1. Ge4Sn2STe5 (space group Cm): HISS (remark: doubtful: the cells may differ in a second way, such as a distortion that only some of them made, so their differences needn't come from the stated change) hole effective mass mh* harmonically averaged over directions 0.321 mₑ
2. CaYPt2 intermetallic (space group Fm-3m), gold dopant on a platinum site (AuPt), 1 in 16: HSEsol DOS near EF (about ±0.4 eV) 0.384 states/eV per atom
3. chalcopyrite silver thioaluminate, scandium dopant on a silver site (ScAg), 1 in 8: SevenNet-0 (machine-learned potential) substitutional energy -2.34 eV
4. CsCl-type VRu, copper dopant on a vanadium site (Cu_V), 25% Cu: r2SCAN meta-GGA DOS near EF (about ±0.4 eV) 0.901 states/eV per atom
5. BaPtGa (space group P213), neutral Ga vacancy, 24-atom cell: HSE06 hybrid DFT DOS near EF (about ±0.4 eV) 0.438 states/eV per atom
6. AuAlClBr3 (space group P1): r2SCAN+D3(BJ) formation energy -1.08 eV atom⁻¹
7. WMoPd4 intermetallic (space group P4/mmm): HSE06 hybrid DFT (remark: doubtful: it includes the strain energy of another functional's geometry) formation energy -0.08 eV atom⁻¹
8. SrLaAg2Ge2 (strontium lanthanum silver germanide) (space group P-3m1), neutral strontium vacancy defect (VSr), 24-atom cell, from the pure elements: r2SCAN+SOC (remark: doubtful: it includes the strain energy of another functional's geometry) ΔEf 4.02 eV